wurtzite ZnO (P6_3mc), complex of S replacing O and a Zn vacancy, charge +1, spin 1/2, about C1 symmetry, nucleus: Zn with 3 O at 1.92 to 1.93 Å and 1 S at 2.69 Å, 2.69 Å from the atom with the most spin by DFT-HSE06 → C_Q(⁶⁷Zn) 45.6 MHz, nuclear quadrupole coupling asymmetry η 0.12, net spin within the atom's Voronoi cell 0.060 electrons, integrated s spin density inside the atomic PAW sphere 0.002 electrons, integrated p spin density inside the atomic PAW sphere 0.014 electrons, d-projected spin magnetization within the atom's PAW sphere 0.011 electrons